Simulation summary

Crystal	Space group	Functional	Formation enthalpy [eV per atom]
Hf6Cu7Zn16	Fm-3m, cubic	r2SCAN+rVV10	-0.24